Computed values

tetragonal Sc$_{2}$O$_{2}$Se in I4/mmm, No. 139; RPBE; directional harmonic mean hole mass ⟨1/m$_{h}$*⟩⁻¹: 0.514 m_0
SrTiO3 in Amm2, on the lattice of BaTiO3; SCAN; directional harmonic mean hole mass ⟨1/m$_{h}$*⟩⁻¹: 1.313 m_0
AlB5N4P2 in P3m1; DFT (r2SCAN); directional harmonic mean hole mass ⟨1/m$_{h}$*⟩⁻¹: 0.455 m_0
trigonal BaSrMg$_{4}$Bi$_{4}$ in P$\bar{3}$m1, No. 164, uniaxially strained by -1.2% along [1$\bar{1}$00]; DFT-PBEsol; directional harmonic mean hole mass ⟨1/m$_{h}$*⟩⁻¹: 0.080 m_0
Ga2AlSbAs2 in Imm2; DFT-PBE (remark: doubtful: the gap is so narrow that the bands may be inverted); directional harmonic mean hole mass ⟨1/m$_{h}$*⟩⁻¹: 0.054 m_0
tetragonal NaInTe$_{2}$ in I4/mcm, No. 140, under 2 GPa; GLLB-SC; directional harmonic mean hole mass ⟨1/m$_{h}$*⟩⁻¹: 0.507 m_0
trigonal Al₄TeSeS₂ in P3m1; PBE+D3(BJ) (remark: doubtful: the gap is so narrow that the bands may be inverted); directional harmonic mean hole mass ⟨1/m$_{h}$*⟩⁻¹: 0.300 m_0
orthorhombic PbGeSiN$_{4}$ in I2$_{1}$2$_{1}$2$_{1}$, No. 24; RPBE (remark: doubtful); directional harmonic mean hole mass ⟨1/m$_{h}$*⟩⁻¹: 2.524 m_0
orthorhombic Ba$_{2}$SrZr$_{3}$O$_{9}$ in Cmmm, No. 65; DFT-PBEsol (remark: doubtful); directional harmonic mean hole mass ⟨1/m$_{h}$*⟩⁻¹: 1.191 m_0
BaPbSn2O6 in I-42m, +3% biaxial strain in the (001) plane; DFT-PBE (remark: doubtful); directional harmonic mean hole mass ⟨1/m$_{h}$*⟩⁻¹: 1.554 m_0
trigonal YScAlN$_{3}$ in P3m1, No. 156; DFT-PBE; directional harmonic mean hole mass ⟨1/m$_{h}$*⟩⁻¹: 0.423 m_0; modulus of rigidity (Hill average): 109.7 GPa; E$_{Hill}$: 276.0 GPa; single-crystal elastic constant C11: 348.3 GPa; single-crystal elastic constant C12: 126.7 GPa
tetragonal LiCuIn$_{2}$Te$_{4}$ in I$\bar{4}$, No. 82, (001) in-plane biaxial strain of +1%; DFT-PBEsol; directional harmonic mean hole mass ⟨1/m$_{h}$*⟩⁻¹: 0.203 m_0; strain energy: 0.827 meV atom⁻¹; average in-plane normal stress (+ tensile, − compressive): 0.425 GPa
CSiO4 in C2221; DFT-PBE; directional harmonic mean hole mass ⟨1/m$_{h}$*⟩⁻¹: 2.014 m_0
trigonal GaAl$_{5}$P$_{3}$As$_{3}$ in P3m1, No. 156, (0001) in-plane biaxial strain of -1%; DFT-PBEsol; directional harmonic mean hole mass ⟨1/m$_{h}$*⟩⁻¹: 0.293 m_0; strain energy: 2.360 meV atom⁻¹; average in-plane normal stress (+ tensile, − compressive): -1.776 GPa
tetragonal Sc$_{2}$TaVO$_{8}$ in I$\bar{4}$, No. 82, +3% (001) biaxial strain, out-of-plane dimension fixed; r2SCAN+rVV10; directional harmonic mean hole mass ⟨1/m$_{h}$*⟩⁻¹: 2.257 m_0; strain energy: 26.40 meV atom⁻¹; average in-plane normal stress (+ tensile, − compressive): 12.17 GPa
orthorhombic AlB$_{3}$N$_{4}$ in Imm2, No. 44; PBE+D4 (remark: doubtful); directional harmonic mean hole mass ⟨1/m$_{h}$*⟩⁻¹: 1.136 m_0
monoclinic PbSi$_{2}$N$_{4}$ in P2$_{1}$/m, No. 11; RPBE (remark: doubtful); directional harmonic mean hole mass ⟨1/m$_{h}$*⟩⁻¹: 1.629 m_0
trigonal Ga$_{2}$InP$_{3}$ in P3m1, No. 156, (0001) in-plane biaxial strain of -2.25%; DFT (r2SCAN); directional harmonic mean hole mass ⟨1/m$_{h}$*⟩⁻¹: 0.258 m_0
tetragonal Ba$_{2}$HfPbO$_{6}$ in P4/mmm, No. 123; DFT-PBE (remark: doubtful: the gap is so narrow that the bands may be inverted); directional harmonic mean hole mass ⟨1/m$_{h}$*⟩⁻¹: 1.683 m_0
rhombohedral CdMg$_{4}$S$_{3}$Se$_{2}$ in R3m, No. 160; DFT (r2SCAN); directional harmonic mean hole mass ⟨1/m$_{h}$*⟩⁻¹: 0.681 m_0
orthorhombic ordered W$_{0.25}$Mo$_{0.75}$S$_{2}$ in Pmm2, No. 25, (010) in-plane biaxial strain of +1%; GFN1-xTB (tight binding) (remark: doubtful: it relaxed to a cell whose proportions differ from the given one's by over 8%); directional harmonic mean hole mass ⟨1/m$_{h}$*⟩⁻¹: 0.898 m_0; strain energy: 2.161 meV atom⁻¹; average in-plane normal stress (+ tensile, − compressive): 1.934 GPa
tetragonal In$_{2}$GaBAs$_{4}$ in I$\bar{4}$, No. 82, +2% (100) biaxial strain, out-of-plane dimension fixed; AM05 (remark: doubtful: the gap is so narrow that the bands may be inverted); directional harmonic mean hole mass ⟨1/m$_{h}$*⟩⁻¹: 0.054 m_0
tetragonal BaCaTi$_{2}$O$_{6}$ in P4/mmm, No. 123, uniaxially strained by +2% along [001]; DFT-PBE (remark: doubtful); directional harmonic mean hole mass ⟨1/m$_{h}$*⟩⁻¹: 1.242 m_0
cubic GeC$_{7}$ in P$\bar{4}$3m, No. 215, +1% (001) biaxial strain, out-of-plane dimension fixed; DFT-PBEsol; directional harmonic mean hole mass ⟨1/m$_{h}$*⟩⁻¹: 0.341 m_0; strain energy: 3.616 meV atom⁻¹; average in-plane normal stress (+ tensile, − compressive): 8.153 GPa
orthorhombic MgGeAs$_{2}$ in Pna2$_{1}$, No. 33; DFT-PBEsol; directional harmonic mean hole mass ⟨1/m$_{h}$*⟩⁻¹: 0.173 m_0
WMoSe4 in P-6m2, +2% biaxial strain in the (0001) plane, other dimensions held; GLLB-SC; directional harmonic mean hole mass ⟨1/m$_{h}$*⟩⁻¹: 0.882 m_0
cubic NaMgLaMoO$_{6}$ in F$\bar{4}$3m, No. 216; DFT (LDA) (remark: doubtful); directional harmonic mean hole mass ⟨1/m$_{h}$*⟩⁻¹: 1.534 m_0
SiO2 in C2221, -1.5% biaxial strain in the (100) plane; DFT (r2SCAN) (remark: doubtful); directional harmonic mean hole mass ⟨1/m$_{h}$*⟩⁻¹: 2.510 m_0
trigonal Hg$_{3}$SO$_{6}$ in P3$_{1}$21, No. 152, (0001) in-plane biaxial strain of -1.2%; rev-vdW-DF2; directional harmonic mean hole mass ⟨1/m$_{h}$*⟩⁻¹: 1.583 m_0; strain energy: 2.463 meV atom⁻¹; average in-plane normal stress (+ tensile, − compressive): -2.020 GPa
monoclinic SnSi$_{5}$C$_{6}$ in Cm, No. 8, -3.6% (001) biaxial strain, out-of-plane dimension fixed; GFN1-xTB (tight binding); directional harmonic mean hole mass ⟨1/m$_{h}$*⟩⁻¹: 1.285 m_0; strain energy: 48.17 meV atom⁻¹; average in-plane normal stress (+ tensile, − compressive): -19.98 GPa
monoclinic ordered Ge$_{0.5}$Si$_{0.5}$O$_{2}$ in Pc, No. 7, +1.5% uniaxial deformation along [010], cell otherwise fixed; DFT-PBE; directional harmonic mean hole mass ⟨1/m$_{h}$*⟩⁻¹: 2.491 m_0
rhombohedral NiSnCl$_{6}$ in R3, No. 146; DFT (LDA) (remark: doubtful); directional harmonic mean hole mass ⟨1/m$_{h}$*⟩⁻¹: 4.872 m_0